Simulation summary

Q: What does r²SCAN give for RbClF2 [R-3m]?
A: The lowest zone-center optical phonon frequency (negative if imaginary) is 62.63 cm⁻¹, the average electronic part of the relative permittivity is 2.008, the isotropically averaged refractive index n(λ → ∞) is 1.417 and the double refraction (ne − no) is 0.237.

Q: What does PBEsol give for BeCa3N2O [P4/mmm]?
A: The heat of formation is -1.61 eV per atom.

Task: estimate the r²SCAN result for Ba2Sr3Pd [Immm] (-2.4% biaxial strain in the (001) plane).
Answer: lowest zone-center optical phonon frequency (negative if imaginary) 29.95 cm⁻¹

Q: What does r²SCAN give for PbAgSeI [R3m]?
A: The density is 7.351 g/cm^3, the average nearest-neighbor distance is 2.959 Å, the cell length a is 4.351 Å, the unit cell dimension c is 21.53 Å and the mean Ag-site bond distance (CN = 6) is 2.999 Å.

Q: What does HSE06 give for Sn2Lu2O7 [C2/m]?
A: The shear sound speed (polycrystalline) is 2.476 km s⁻¹ and the θD from the mean sound velocity is 332.1 K.

Task: estimate the HSE06 result for ordered CdS0.75Te0.25 [Cm] (ε = -1.5% along [100], all other strain components zero).
Answer: calculated band gap 1.36 eV

Q: What does GFN1-xTB (tight binding) give for WGe5C6 [C222]?
A: The cell volume per atom is 12.9 Å³/atom.

Task: estimate the r²SCAN+rVV10 result for NiIr3Co [Cm] (remark: doubtful: it includes the strain energy of another functional's geometry).
Answer: enthalpy of mixing ΔH_mix from the I4/m end members Ir4Ni and Co4Ni 14.17 meV atom⁻¹

Task: estimate the r²SCAN result for CdBaOPo [P6_3mc] (remark: without LO-TO splitting).
Answer: highest optical phonon frequency at Γ 492 cm⁻¹

Q: What does PBEsol give for RbMgSbI6 [P312] (at 6 GPa) (remark: without LO-TO splitting)?
A: The highest optical phonon frequency at Γ is 274 cm⁻¹.

Task: estimate the PBEsol result for NiNbV2 [P4/mmm].
Answer: N(E) within ~0.2 eV of EF 1.484 states/eV per atom, avg. Fermi velocity vF 2.315 10⁵ m/s, GH 40.50 GPa, polycrystalline Young's modulus (Hill) 113.6 GPa, C11 244.5 GPa and C12 208.0 GPa

Q: What does r²SCAN give for AgCsO2 [C2/c]?
A: The ε(0) is 6.6.

Q: What does rVV10 give for Ga2CrSe4 [P-3m1]?
A: The bulk modulus B0 is 38 GPa.

Q: What does SevenNet-0 (machine-learned potential) give for CdCu2SiSTe3 [Cm]?
A: The bulk modulus B0 is 46 GPa.

Q: What does PBEsol give for Sn2Si3C4Ge [R3m] (under an applied pressure of 4.5 GPa)?
A: The cell volume per atom is 13.9 Å³/atom.

Q: What does HISS give for SnAlAg2 [P4/mmm]?
A: The calculated band gap is 0.00 eV.